Simulation summary

We ran LAK on r2SCAN geometries on an In atom (bonded to 6 O; 2.63 Å from the defect) at interstitial H (charge -1; as a hydroxyl; nearest metals In at 2.6 Å, In at 2.6 Å, In at 2.7 Å, Zn at 2.9 Å and In at 2.9 Å) in In-Zn-O in the amorphous phase (In:Zn at. ratio 5:1) (remark: such values missed their lab check, which had only other elements; a learned potential made the glass; it may ionize in a larger cell; metals trap two of the electrons, and in HSE06 such forms are almost never as stable as charge +1; includes a lasting rearrangement of the glass) and found that its indium-115 quadrupolar coupling C_Q is 62 MHz.

When an In atom (bonded to 6 O at 2.09 to 2.31 Å) in In-Ga-O in the amorphous phase (In:Ga at. ratio 2:1) (defect-free, quenched sample 3) is calculated with r2SCAN with semicore states (remark: such values missed their lab check, which had only other elements; a learned potential made the glass), the indium-115 quadrupolar coupling C_Q is -136 MHz.

We ran LAK on r2SCAN geometries on an In atom (bonded to 6 O at 2.11 to 2.55 Å) in In-Zn-O in the amorphous phase (In:Zn at. ratio 2:1) (defect-free, quenched sample 3) (remark: such values missed their lab check, which had only other elements; a learned potential made the glass) and found that its indium-115 quadrupolar coupling C_Q is -211 MHz.

We ran LAK on r2SCAN geometries on an In atom (with a share of the trapped electrons; neighbours O at 2.13, 2.16, 2.41 and 2.50 Å; nearest metal In at 2.92 Å; 2.57 Å from the defect) at interstitial H (charge -1; as a hydroxyl; nearest metals Ga at 2.4 Å, Ga at 2.5 Å, In at 2.6 Å, Ga at 2.7 Å and In at 2.9 Å) in amorphous oxide with a metal composition of In:Ga:Zn = 2:3:1 (remark: such values missed their lab check, which had only other elements; a learned potential made the glass; it may ionize in a larger cell; metals trap two of the electrons, and in HSE06 such forms are almost never as stable as charge +1) and found that its indium-115 quadrupolar coupling C_Q is 268 MHz and its η (EFG) is 0.85.

When an In atom (with a share of the trapped electrons; neighbours O at 2.07, 2.13, 2.15 and 2.45 Å; nearest metal In at 2.91 Å; 2.76 Å from the defect) at interstitial H (charge -1; as a hydroxyl; nearest metals Ga at 2.7 Å, Ga at 2.7 Å, In at 2.8 Å, In at 2.8 Å and Ga at 3.2 Å) in In-Ga-O in the amorphous phase (In:Ga at. ratio 3:1) is calculated with HSE06 on r2SCAN geometries (remark: such values missed their lab check, which had only other elements; a learned potential made the glass; metals trap two of the electrons, and in HSE06 such forms are almost never as stable as charge +1; includes a lasting rearrangement of the glass), the indium-115 quadrupolar coupling C_Q is 239 MHz and the η (EFG) is 0.75.